{"compound": "monoclinic hafnium(IV) oxide", "space_group": "P21/c, no. 14", "system": "nearest-neighbor S_O–Sc_Hf pair, charge +1, on the O site with 3 Hf at 2.04 to 2.14 Å, atom: Sc with 6 O at 2.02 to 2.29 Å and 1 S at 2.46 Å, part of the defect", "method": "HSE06 ΔSCF on r2SCAN geometries", "remark": "such values missed their lab check, which had only other elements", "core-level Sc 2p binding-energy shift (relative to Sc on Hf's site at charge -1) [eV]": 0.20}
{"compound": "magnesium monoxide", "system": "nearest-neighbor Ga_Mg–Sc_Mg pair, charge 0, atom: Sc with 6 O at 2.11 to 2.27 Å, part of the defect", "method": "r2SCAN ΔSCF", "remark": "such values missed their lab check, which had only other elements; less sure, as charge may have moved towards the hole", "core-level Sc 2p binding-energy shift (relative to Sc on Mg's site at charge +1) [eV]": -1.90, "final-state (screening) part of the Sc 2p shift (relative to Sc on Mg's site at charge +1) [eV]": -1.21}
{"compound": "4H-carborundum", "system": "nearest-neighbor Sc_Si–C_i pair, 4H polytype, charge +1, on the Si site with 4 C at 1.88 to 1.89 Å and the C site with 4 Si at 1.89 Å, atom: Sc with 6 C at 2.07 to 2.70 Å and 3 Si at 2.69 Å, part of the defect", "method": "HSE06 ΔSCF on r2SCAN geometries", "remark": "such values missed their lab check, which had only other elements", "core-level Sc 2p binding-energy shift (relative to Sc on Si's site at charge -1) [eV]": 0.70}